DFT results

Compound	Symmetry	Theory	Result
VMoRu6	Amm2, #38	DFT (r2SCAN)	calculated energy gap 0.00 eV
Ba4Pt8As3P	C222, #21	OFR2	E_form -0.83 eV per atom